Calculated properties

antipolar orthorhombic (Pbca) HfO2 with La on 12.5% of the cation sites and compensating vacancies on 3.12% of the O sites, stress-free, one quasi-random Hf28La4O62 cell by r2SCAN+rVV10 (remark: not checked against measurements) => total energy relative to the ferroelectric orthorhombic phase (Pca21) -4.0 meV per formula unit
Lu,Nb co-doped antipolar orthorhombic Pbca Hf0.5Zr0.5O2 with 12.5% Lu and 12.5% Nb on the cation sites, stress-free, one quasi-random Hf12Zr12Lu4Nb4O64 cell by HSE06 on r2SCAN+rVV10 geometries (remark: not checked against measurements) => total energy relative to the ferroelectric orthorhombic phase (Pca21) -7.6 meV per formula unit
antipolar orthorhombic (Pbca) HfO2 with Mg on 6.25% of the cation sites and compensating vacancies on 3.12% of the O sites, stress-free, one quasi-random Hf30Mg2O62 cell by r2SCAN (remark: not checked against measurements) => total energy relative to the ferroelectric orthorhombic phase (Pca21) -9.4 meV per formula unit
Ti-substituted Pbca HfO2 (antipolar orthorhombic), Ti/(all cations) = 18.8%, stress-free, one quasi-random Hf26Ti6O64 cell by PBEsol (remark: not checked against measurements) => total energy relative to the ferroelectric orthorhombic phase (Pca21) -9.1 meV per formula unit
monoclinic ZrO2 of space group P21/c doped with Y (6.25% of cation sites) and Ce (3.12% of cation sites), compensated by vacancies on 1.56% of O sites, stress-free, one quasi-random Zr29Y2CeO63 cell by HSE06 on r2SCAN+rVV10 geometries (remark: not checked against measurements) => total energy relative to the ferroelectric orthorhombic phase (Pca21) -41.9 meV per formula unit
Sm:ZrO2 in the antipolar Pbca phase, 6.25 cation% Sm, with compensating V_O on 1.56% of O sites, stress-free, one quasi-random Zr30Sm2O63 cell by PBEsol (remark: not checked against measurements) => total energy relative to the ferroelectric orthorhombic phase (Pca21) -5.7 meV per formula unit
tetragonal P42/nmc phase of Hf0.5Zr0.5O2 with Gd (12.5% of cation sites) and Ge (6.25% of cation sites), charge-balanced by vacancies on 3.12% of the O sublattice, stress-free, one quasi-random Hf13Zr13Gd4Ge2O62 cell by HSE06 on r2SCAN+rVV10 geometries (remark: the same calculation in r2SCAN+rVV10 missed its lab check) => total energy relative to the ferroelectric orthorhombic phase (Pca21) -36.6 meV per formula unit
non-polar orthorhombic (Pbcn) HfO2 with uncompensated vacancies on 6.25% of the O sites, stress-free, Hf32O60 cell by r2SCAN+rVV10 (remark: not checked against measurements) => total energy relative to the ferroelectric orthorhombic phase (Pca21) 102.5 meV per formula unit
monoclinic (P21/c) HfO2 with Y on 6.25% of the cation sites and compensating vacancies on 1.56% of the O sites, stress-free, one quasi-random Hf30Y2O63 cell by r2SCAN (remark: not checked against measurements) => total energy relative to the ferroelectric orthorhombic phase (Pca21) -50.0 meV per formula unit
HfO2 in the tetragonal P42/nmc phase with 3.12% anion-site N substitution and compensating vacancies on 1.56% of the O sites, stress-free, Hf32O61N2 cell by r2SCAN (remark: the same calculation in r2SCAN+rVV10 missed its lab check; the tetragonal cell is distorted, and is tetragonal only on average) => total energy relative to the ferroelectric orthorhombic phase (Pca21) 59.5 meV per formula unit
12.5 cation% Ge-substituted m-phase ZrO2 (P21/c) with sequential dopant filling of contiguous cation layers stacked along the a direction of the polar phase, stress-free, Zr28Ge4O64 cell by r2SCAN (remark: not checked against measurements) => total energy relative to the ferroelectric orthorhombic phase (Pca21) -30.4 meV per formula unit
Pbcn HfO2 doped with W on 12.5% of cation sites, charge-compensated by vacancies on 6.25% of cation sites, stress-free, one quasi-random Hf26W4O64 cell by HSE06 on r2SCAN+rVV10 geometries (remark: not checked against measurements) => total energy relative to the ferroelectric orthorhombic phase (Pca21) -54.6 meV per formula unit